First-principles data

trigonal tellurium in P3_221, -0.8% [11-20] uniaxial strain | DFT (PBEsol) | mean transverse strain: 0.207 %